[PBEsol] Si: the Si(001) surface with 1 Cl, 2 F and 1 H added, structure 4fd71c: relative energy (starting structure = 0) = -2.71 eV